Calculated properties

When CeMg2Si2-type BaPd2As2 (r2SCAN-optimized geometry) is calculated with r2SCAN + Boltzmann transport with a constant mean free path (remark: this method missed its lab check), the Hall carrier concentration nH at 295 K (from the magnitude of the mean RH) is 4.42 ×10²² cm⁻³ and the Hall mobility per nm of mean free path at 295 K is 0.630 cm²/(V s).
We ran DFT (r2SCAN) on interstitial N at the (10 -6 -4 1)/(8 -6 -2 -9) asymmetric grain boundary (70°) of hcp Ru (MLFF-screened site, rank 16 out of 130 counting from the most stable, areal solute concentration 0.99 atoms/nm²) (remark: not checked against measurements) and found that its solute energy relative to that at its most favourable site in bulk Ru (negative values indicate a segregation tendency) is -1.55 eV.
We ran rev-vdW-DF2 on O* + NH3* → OH* + NH2* on Al-terminated Al3Ti(110) (remark: this method missed its lab check; the barrier may be too low, as DFT didn't follow the whole path) and found that its activation energy Ea (reference: reactants adsorbed separately) is 1.02 eV.
We ran RPBE ΔSCF on r2SCAN+rVV10 geometries on a Si atom (bonded to C and 3 Cl, and to Si of the surface) of intact adsorbed SiMeCl3 on bare NiSi (010) substrate (Pnma axes, b < a, c) (adsorption density 0.89 nm⁻²) (remark: not checked against measurements; the thin slab distorts; the surface is metastable, as it has a lower form; at best metastable, as a reacted form is lower) and found that its core-level Si 2p3/2 binding-energy shift (relative to Si bonded to C and 3 Cl in gaseous SiMeCl3, after adding the adsorbate-free surface's work function) is -3.07 eV.
We ran ωB97M-V//ωB97X-D3(BJ) on the gas-phase dissociation MoCl3(OtBu)⁻ → MoCl3⁻ + OtBu (remark: not checked against measurements) and found that its reaction energy for dissociation at 0 K is 3.27 eV.
We ran DFT (r2SCAN) on LiAg2Al (Fm-3m, cubic) (r2SCAN-optimized geometry) and found that its G/A (ballistic) across (001) is 0.854 ×10¹⁵ S/m², its G/A (ballistic) across (110) is 0.843 ×10¹⁵ S/m² and its G/A (ballistic) across (111) is 0.871 ×10¹⁵ S/m².
When tantalum metal (Im-3m, cubic) (stretched along [111] with all other stress components relaxed to a constant 4 GPa hydrostatic pressure, stress and strain in excess of their hydrostatic values) is calculated with DFT (PBEsol), the σ_true at 1% tensile strain is 2.19 GPa, the σ_true at 2.5% tensile strain is 5.23 GPa, the σ_true at 5% tensile strain is 9.47 GPa, the σ_true at 7.5% tensile strain is 11.9 GPa, the σ_true at 8.1% tensile strain is 12.0 GPa and the σ_true at 8.8% tensile strain is 12.2 GPa.
When the product complex of the gas-phase ligand exchange MoOCl4 + Zn(C2H5)2 → MoO(C2H5)Cl3 + Zn(C2H5)Cl (singlet) is calculated with PW6B95-D3(BJ)//ωB97X-D3(BJ) (ωB97X-V for some structures) (remark: not checked against measurements), the 298 K enthalpy referenced to the isolated reactants is -164.0 kJ/mol.
We ran LAK ΔSCF on r2SCAN geometries on an In atom (with a share of the trapped electrons; neighbours O at 2.06, 2.24 and 2.25 Å; nearest metal In at 2.89 Å; 4.09 Å from the defect) at interstitial H (charge -1; as a hydroxyl; nearest metals Zn at 2.3 Å, Zn at 2.5 Å, In at 2.5 Å, In at 2.8 Å and Ga at 3.0 Å) in amorphous In-Ga-Zn-O (In:Ga:Zn = 3:1:1) (remark: not checked against measurements; a learned potential made the glass; metals trap two of the electrons, and in HSE06 such forms are almost never as stable as charge +1; includes a lasting rearrangement of the glass; without the cell's charged background, about 0.2 eV higher per unit of positive charge) and found that its ΔBE(In 3d) relative to the In mean in the defect-free film is -0.53 eV.
When the gas-phase electron-impact dissociative ionization e + CoCl(CO) → Co(CO)⁺ + Cl + 2e is calculated with CCSD(T)//ωB97X-D3(BJ) (remark: not checked against measurements), the minimum energy thermochemically required for the reaction at 0 K is 11.59 eV.
When the reaction Rh(cyclo[CCHCHCHCH])(C2H4)2* → Rh(C2H4)2* + cyclo[CCHCHCHCH]* on Rh(111) is calculated with harmonic transition-state theory on r2SCAN+rVV10//rev-vdW-DF2 (remark: the same calculation in rev-vdW-DF2 missed its lab check on barriers; the saddle has no imaginary mode on a rigid slab; the slab's lower magnetic state isn't used), the log10(kf/s⁻¹) at 200 °C is 6.2, the log10(kf/s⁻¹) at 300 °C is 7.4, the log10(kf/s⁻¹) at 400 °C is 8.2 and the log10 of the reverse rate constant in s⁻¹ at 300 °C, per site at unit coverages is 10.8.
When O at an interstitial site in 3C-gallium(III) phosphide (neutral defects at 1e20 cm⁻³) is calculated with r2SCAN + T-matrix and Boltzmann transport (remark: this method missed its lab check; rough, as an atom is too loosely held to be harmonic), the LTC at 300 K with the defect modelled as massless and altering only the interatomic force constants is 51.7 W/(m·K).